Calculated properties

formula  space group  system  theory  remark  result
cyclo[CH2CHCHCHCHCH] adsorbed on Ru (10-15) pre-dosed with 11.8 O per nm²  -  slab area 1.35 × 10⁻¹⁴ cm² per cell  RPBE//rev-vdW-DF2  the same calculation in rev-vdW-DF2 missed its lab check on clean surfaces; an adsorbed state may be short-lived; the search may have missed a lower arrangement of the layer  ΔEf [CH4(g)/H2(g) reference] 8.16 eV; ΔE_ads relative to the clean surface (positive = weaker adsorption) 2.28 eV
oxidation of the In–Sb bond in the InSb cluster model In(OH)2(H2O)-SbH2 by H2O2 in aqueous solution  -  extra explicit H2O: 3, etchant: 1 mol/L, reaction type: multistep oxidation  r2SCAN-D4/SMD//B3LYP-D4  this method missed its lab check; includes the metal's uptake of water; the metal may hold too few waters  G(TS2) − G(separated reactants) at 25 °C (TS2: Sb–O formation, In–Sb and O–O cleavage, H transfer) 37.6 kJ mol⁻¹
SiH3Cl* → SiH2Cl* + H* step on CoSi2(111) with Si termination and 3.4 EtCp per nm² preadsorbed  -  slab area 1.49 × 10⁻¹⁴ cm² per cell  harmonic transition-state theory on RPBE//rev-vdW-DF2  the layer has a lower arrangement that the search missed; DFT didn't follow the whole path; the reactant is unbound in this method, so this means little  decadic logarithm of the forward rate coefficient in s⁻¹ at 200 °C -9.6; decadic logarithm of the forward rate coefficient in s⁻¹ at 300 °C -6.0; decadic logarithm of the forward rate coefficient in s⁻¹ at 400 °C -3.5
bulk AlAs (F-43m) in which Si substitutes for 6.25% of the As (N_Si = 1.4×10²¹ cm⁻³)  -  regularly spaced neutral dopants, constrained to the pristine r2SCAN cell, no SO coupling  r2SCAN meta-GGA  not checked against measurements  EV − EF (undoped host with the same number of holes in jellium) 0.227 eV
the reaction Mo(C6H6)2* → Mo(C6H6)* + C6H6* on Mo(321) precovered with 10.8 O per nm²  -  1.67 nm² cell  harmonic transition-state theory on r2SCAN+rVV10//rev-vdW-DF2  the same calculation in rev-vdW-DF2 missed its lab check on clean surfaces' barriers; includes a transfer of charge that depends on the cell, and is probably overstated; an adsorbed state may be short-lived; it may split as it lands; the barrier may be far too high, as the top wasn't joined to the reactant; no saddle, as the path falls straight to the products; may be too fast, as any rise to the separated fragments isn't counted  decadic logarithm of the forward rate coefficient in s⁻¹ at 200 °C -11.8; decadic logarithm of the forward rate coefficient in s⁻¹ at 300 °C -7.5; decadic logarithm of the forward rate coefficient in s⁻¹ at 400 °C -4.5
gas-phase dissociative ionization e⁻ + Me2NNH2 → NMe2⁺ (rearranged) + NH2 + 2 e⁻  -  parent molecule: 1,1-dimethylhydrazine  B2GP-PLYP-D3(BJ)//ωB97X-D3(BJ)  this method's mean absolute error is over its lab check's limit  thermochemical threshold at 0 K 8.22 eV
MFM capacitor at V = 0 (film: Pca21 Hf0.5Zr0.5O2 (001), both electrodes: IrO2 (100) with O termination)  -  8 cation planes thick, ordered alloy, rutile IrO2 strained to fit the film, abrupt single-domain model, polarization counted from cubic fluorite, with 1/2 O removed and 1/2 F added for each outermost cation at its top interface, polarized away from the top interface  r2SCAN+rVV10  not checked against measurements  zero-field OOP polarization of the mid-film geometry (ref. cubic fluorite) 40.4 μC cm⁻²; electric displacement field at the center of the film 37.1 μC cm⁻²; perpendicular strain ε⊥ at the centre of the film, measured from bulk with the same in-plane lattice 0.3 %; mean bulk cation–anion polar displacement along the out-of-plane direction 0.29 Å
α-cristobalite SiO2(101) surface with 4.9 single silanol groups/nm²  -  reaction O-W(NtBu)2(NMe2)* + H2O → O-W(NtBu)(NHtBu)(NMe2)(OH)* (addition across a double bond; following O-H* + W(NtBu)2(NMe2)2 → O-W(NtBu)2(NMe2)* + HNMe2; the grafted W is bonded to one O of the surface), simulation box cross-sectional area: 1.63 nm2  r2SCAN+rVV10  -  saddle-point distance R(W···O) of the bond formed in the reaction 2.29 Å; saddle-point distance R(H···O) of the bond formed in the reaction 1.67 Å; saddle-point distance R(H···N) of the bond formed in the reaction 1.25 Å; transition-state O-H bond length, shorter of the two bonds broken 1.00 Å; transition-state O-H bond length, longer of the two bonds broken 1.25 Å; lower bound on the magnitude of the unstable-mode frequency at the transition state 732 1/cm
ZnF2 surface with (110) orientation  -  ligand transfer F* + AlCl2(CH3) → Cl* + AlFCl(CH3), which hands Cl to a top Zn atom (originally bonded to 5 F), periodic surface cell, 1.65 nm² in area  RPBE//r2SCAN+rVV10  not checked against measurements  energy of the most stable bound state found, relative to the separated reactants -1.50 eV; reaction energy from the most strongly bound state found to the separated products 1.19 eV
amorphous In-Ga oxide (In:Ga = 1:5)  -  O atom (bonded to 1 In and 3 Ga; to 3 Ga without the defect; 2.93 Å from the defect) at an O vacancy holding two H (charge 0; as two H on metals; the missing O was bonded to 3 Ga; nearest metals Ga at 1.9 Å, Ga at 1.9 Å, Ga at 2.1 Å, Ga at 3.1 Å and Ga at 3.6 Å)  r2SCAN meta-GGA  such values missed their lab check; a learned potential made the glass  C_Q(¹⁷O) 5.17 MHz; EFG asymmetry parameter η 0.64
vapor-phase conversion of NiCl2 and SiH(CH3)3 into NiHCl and SiCl(CH3)3 by exchange of ligands  -  -  PW6B95-D3(BJ)//ωB97X-D3(BJ)  not checked against measurements  reaction enthalpy ΔHr (298 K) 35.1 kJ mol⁻¹
H–Si(100)(2×1) with one Si–H bond per dimer atom  -  surface Si atom (bonded to H and 2 Si, and to O of the adsorbate; 0.1 Å above the adsorbate-free surface's top heavy atom) beside reacted MoOCl4 (split into Cl4Mo (on H) and O (on Si)), at a coverage of 0.85/nm²  r2SCAN on r2SCAN+rVV10 geometries  other products may be lower  net Bader charge of the silicon atom in the ground state 1.43 e; QTAIM charge of Si in the presence of the core hole, including the hole's charge 0.46 e
slab model of the tetragonal Hf0.5Zr0.5O2 (101) surface (P42/nmc, free-standing, 6 cation layers)  -  indexed on a 3.6 × 3.6 × 5.2 Å cell, Hf and Zr in alternate planes, bare, doped with 1 Ta for Hf and 1 N for O per 45 Å² cell, dopants in the middle layers  PBEsol on r2SCAN+rVV10 geometries  not checked against measurements; the doped film is only metastable  dissolution energy of monoclinic TaON in the host, releasing monoclinic HfO2 0.588 eV per Ta; magnitude of the change in the vacuum-level step ΔE_vac due to doping 0.00 eV
gas-phase abstraction MoH2Cp2 + F → MoHCp2 + HF  -  -  PW6B95-D3(BJ)//ωB97X-D3(BJ)  the same calculation in ωB97M-V missed its lab check on activation energies  enthalpic barrier at 298 K from infinitely separated reactants along the doublet reaction path -196.5 kJ mol⁻¹
3-atom Re cluster on bare C54 TiSi2, (001) face  -  minimum-energy configuration found, non-reacted with the surface  r2SCAN+rVV10  this method missed its lab check; rests on an intact structure that is metastable against reacting with the surface; the flat form may be barely stable, or a saddle; the thin slab distorts; the surface is metastable, as it has a lower form  average adatom–adatom binding energy per atom of the cluster, isolated-adatom reference (positive = attractive) 0.48 eV; E_detach (one atom to an isolated adatom) 0.72 eV; formation energy per atom with respect to bulk metal 1.87 eV; binding energy per atom relative to free atoms (positive = bound) 6.09 eV
SiMe3Cl adsorbed on Ge(111), with one Cl on each top Ge atom  -  coverage 0.80 × 10¹⁴ cm⁻², molecular state  HSE06-D3//r2SCAN+rVV10  not checked against measurements  energy of adsorption, negative when adsorption is favorable -0.36 eV
a single W adatom on Cu(111) with Sn in a quarter of its top layer  -  -  RPBE  the same calculation in r2SCAN+rVV10 missed its lab check on metal adatoms; the adatom is metastable, as it's lower once it enters or rearranges the surface; functionals disagree on its spin; the added element's arrangement is assumed  E_ads (vs. isolated atom, negative = bound) -3.139 eV
parallel bilayer of CdI2-type ZnBr2 on SnS2, strained to a common lattice, AbC AbC stacked  -  bottom-up stacking notation, uppercase anions, strained into a commensurate 1×1 cell  rev-vdW-DF2 with spin-orbit coupling  not checked against measurements  vacuum-aligned VBM (top-side vacuum, at fractional distance 0.28 from Γ to M) -6.852 eV; proportion of the valence-band-edge state localised in layer 1 from the bottom 94 %; proportion of the valence-band-edge state localised in layer 2 from the bottom 6 %; CBM energy at the M point referenced to the top-surface vacuum level -5.337 eV; CBM weight on layer 1 from the bottom 98 %; CBM weight on layer 2 from the bottom 2 %
the reaction WH2Cp2(g) + 2 NH3(g) → W(s) + 4 C2H4(g) + 2 HCN(g)  -  -  optB88-vdW//rev-vdW-DF2  this method missed its lab check, putting depositions too far uphill  ΔE_rxn (electronic) 3.31 eV; Gibbs reaction energy at 200 °C, all gases at 1 bar each 0.49 eV; Gibbs reaction energy at 300 °C, all gases at 1 bar each -0.06 eV; Gibbs reaction energy at 400 °C, all gases at 1 bar each -0.59 eV
Si–Si scission by aqueous N(CH3)4⁺/OH⁻ in SiH(OH)2-SiH3 (Si cluster model)  -  reactants plus 3 explicit H2O, preformed etchant complex conc. 1 M, associative mechanism  PBE0-D3(BJ)/SMD//B3LYP-D4  this method missed its lab check; no saddle was found, so a constrained structure stands in for it  activation free energy from the separated reactants to the first transition state (Si–O bond formation) at 25 °C 28.4 kJ mol⁻¹
TaAl3  I4/mmm  D022 structure, in shear on (001) along [110], other stresses relaxed  r2SCAN meta-GGA  this method missed its lab check; in r2SCAN an instability sets in before the peak  theoretical strength in shear τth (first local maximum of the Cauchy stress) 17.8 GPa; normalized ideal shear strength τ_max/G 0.151
zinc blende GaAs  -  Si–vacancy complex (Si_{As}–Va_{Ga}), charge -2, C3v symmetry, local vibrational mode: the only one, 2-fold degenerate  r2SCAN meta-GGA  a nearby empty level may soften the modes too much  harmonic wavenumber 376 1/cm; harmonic frequency calculated in the 64-atom host supercell with one k-point 377 1/cm; harmonic wavenumber for ²⁸Si → ³⁰Si isotopic substitution at the Si atom of the defect 366 1/cm
HfZrO4  Pc  N on O's site next to Ti on Hf's site, polar orthorhombic phase, Hf and Zr in alternate (001) planes, charge 0, spin 1/2, on the O site with 2 Hf and 1 Zr at a mean 2.11 Å, about C1 symmetry, nucleus: Ti with 1 N at 1.94 Å and 6 O at 2.02 to 2.32 Å, part of the defect, 1.94 Å from the atom with the most spin  PBEsol on HSE06 geometries  transition-metal guests' couplings missed their lab check; this charge is never the stable one  A_iso(⁴⁷Ti) 3.47 MHz; dipolar hyperfine constant T for ⁴⁷Ti (A∥ = a_iso + 2T) -0.47 MHz
HfS2 (P-3m1) with 4.17% of the Hf sites occupied by Nb (6.2×10²⁰ cm⁻³)  -  bulk layered crystal, periodic array of neutral dopants, at the undoped r2SCAN+rVV10 lattice, site symmetry 2/m, no spin-orbit coupling  TASK on r2SCAN+rVV10 geometries  not checked against measurements; another form is close in energy, and other methods may prefer it; the conduction band edge is ill-defined  doping-induced conduction band edge shift ΔEc for the lowest split level (majority spin) -0.474 eV; spectral weight (lowest level of the split CB edge, majority spin) 22 %; change in energy on doping of the second-lowest component of the split majority-spin conduction band edge 0.066 eV; majority-spin spectral weight of the second-lowest split conduction-band-edge level 54 %
aqueous cleavage of the Si-H bond of Si-H at a corner of a ten-atom cage cut from silicon and capped with H, as on a (111) face (a cluster model of silicon) by NH2O⁻  -  with 3 extra explicit water molecules and 1 M etchant, via an associative route  ωB97M-V/SMD//B3LYP-D4  this method missed its lab check  E_elec(RC) rel. to isolated reactants -31.2 kJ mol⁻¹; electronic energy of the Si–O bond-forming first transition state with respect to the separated reactants -29.5 kJ mol⁻¹; electronic energy of INT1 (adduct) relative to the isolated reactants -57.5 kJ mol⁻¹; TS2 electronic energy (Si-H bond breaks, vs. free reactants) 50.3 kJ mol⁻¹; electronic energy of the bond-cleaved second intermediate (new substituent at the center) measured from the reactants at infinite separation 22.1 kJ mol⁻¹; TS3 electronic energy (H transfer, vs. free reactants) 40.8 kJ mol⁻¹
Si3N4/Al0.25Ga0.75N stack with interfaces on the polar Al0.25Ga0.75N faces  -  N atom (bonded to 3 Si at 1.66 to 1.76 Å; 5.3 Å from the defect's centre; 5.4 Å into the amorphous Si3N4 from the interface at the metal face (0001) of Al0.25Ga0.75N) at an N vacancy (charge 0; spin moment 1 μB; 3.7 Å into the amorphous Si3N4 from the interface at the N face (000-1) of Al0.25Ga0.75N) in a stack  PBEsol ΔSCF on HSE06 geometries  atoms' shifts narrowly missed their lab check; one small model of the interface; the mean of any spin-split line; the carrier is trapped on other atoms nearby  N 1s core-level shift relative to the same atom in the defect-free structure 0.09 eV
anatase TiO2 (I41/amd) with H at 3.12% of the O positions and a dopant density of 1.8 × 10²¹ /cm³  -  periodic array of neutral dopants, at the undoped r2SCAN lattice, site symmetry mm2  r2SCAN meta-GGA  not checked against measurements  avg. NN bond length at the H atom 2.023 Å; shortest nearest-neighbour bond length at the hydrogen atom 1.986 Å; longest H nearest-neighbor bond length 2.098 Å; H off-center displacement 0.01 Å; avg. NN bond length of the replaced host atom (undoped) 1.951 Å
bare Co(0001)  -  surface Co atom (bonded to H and 9 Co; level with the adsorbate-free surface's top heavy atom; one of 2 alike) beside reacted SiH3Cl (split into ClH2Si (on Co) and H (on Co)), coverage 1.19 per nm²  r2SCAN on r2SCAN+rVV10 geometries  other products may be lower  net Bader charge of the cobalt atom in the ground state 0.07 e; QTAIM charge of Co in the presence of the core hole, including the hole's charge -0.05 e; local spin magnetic moment on Co in the ground state 1.82 μB; μ_spin(Co) with the core hole 0.47 μB
Cu(C6H5O3)(H2O)4⁺ (aq)  -  octahedral, doublet, ligand bound by 1 carbonyl O and 1 phenolic O; ligand, in any protonation state: maltolate  ωB97M-V/SMD//B3LYP-D4 with no outer waters  -  Wiberg bond order between Cu and the ligand's phenolic O 0.27; Wiberg bond order between Cu and the ligand's carbonyl O 0.22; Cu–Ow Wiberg bond index (min) 0.06; max Wiberg BO for Cu–aqua bonds 0.15
c-In2O3  -  Hf–Zn complex (Hf_{In}–Zn_{In}), charge +1, spin 1/2, on the In site with 6 O at a mean 2.19 Å and the In site with 6 O at a mean 2.19 Å, about C1 symmetry, nucleus: In with 6 O at 2.16 to 2.24 Å, 2.24 Å from the atom with the most spin  HSE06 hybrid DFT  a lower, rearranged state exists; the isotropic part lacks core polarization  smallest-magnitude principal component of the indium-115 hyperfine interaction -71.2 MHz; intermediate-magnitude principal value of the ¹¹⁵In hyperfine tensor -72.4 MHz; largest-magnitude principal value of the ¹¹⁵In hyperfine tensor -74.6 MHz
C  Fd-3m  S–H complex (S_{C}–H_{i}), lowest formation energy configuration for each q  r2SCAN meta-GGA  -  (+1/0) CTL above the VBM 3.39 eV; pressure dependence of the (+1/0) level above EV, d(ET − EV)/dP 3 meV/GPa; linear pressure coefficient of E_CBM − ε(+1/0) 2 meV/GPa
reaction Cu(hfac)(cod)* → Cu(cyclo[CH2CH2CHCHCH2CHCHCH])(hfac)* + H* on Al-terminated θ-CuAl2(001) precovered with 15.9 Al per nm²  -  1.83 nm² cell, cod: 1,5-cyclooctadiene, hfac: hexafluoroacetylacetonate  harmonic transition-state theory on RPBE//rev-vdW-DF2  the surface itself rearranges; may be too fast, as any rise to the separated fragments isn't counted  decadic logarithm of the forward rate coefficient in s⁻¹ at 200 °C -4.3; decadic logarithm of the forward rate coefficient in s⁻¹ at 300 °C -1.3; decadic logarithm of the forward rate coefficient in s⁻¹ at 400 °C 0.9